Crystal	Symmetry	System	Method	Electron affinity χ [eV]
rutile ZnF2(001) surface	P42/mnm	4.7 Å thick	LDA	3.43